DFT results

1. BaCuGa2 in Cmcm, (001) surface, 7.1 Å film: EV93 WF 2.9 eV
2. (1 0 0)-oriented NbNiAs surface in No. 62, t_film = 12.5 Å: TM WF 4.9 eV
3. (1 1 0)-oriented CoNi4 surface in No. 87, t_film = 7.8 Å: HISS (remark: doubtful: the cells may be in different spin or electronic states, so their differences needn't come from the stated change) WF 3.9 eV
4. ordered GeSe0.5Te0.5, Li substitutional on Ge (Li_{Ge}) (3-fold site) in a sheet, 25% Li-doped: PBEsol (remark: doubtful) WF 4.4 eV
5. Pd5In2Ge in Pbam, (100) surface, 8.4 Å film: PBEsol WF 4.6 eV
6. NbWSSe3 in Pmn21, sheet, 3 layers: r2SCAN (remark: doubtful) WF 5.7 eV
7. (1 1 0)-oriented Mg5Rh4In surface in No. 123, t_film = 4.4 Å: r2SCAN WF 3.9 eV
8. PtBi2 in Pnnm, (010) surface, 10.2 Å film: r2SCAN WF 4.2 eV
9. (1 0 0)-oriented LaPd5Al2 surface in No. 139, t_film = 6.2 Å: r2SCAN WF 3.9 eV
10. Nb2Se in P4/nmm, sheet, 3 layers: r2SCAN-L WF 3.9 eV
11. VNi5 in C2/m, (110) surface, 9.4 Å film: HISS WF 4.7 eV
12. Ni5Al, (010) film, about 11 Å thick ({110} on the underlying cubic axes), with Pt for the outermost Ni: HSE06 (remark: doubtful) WF 4.8 eV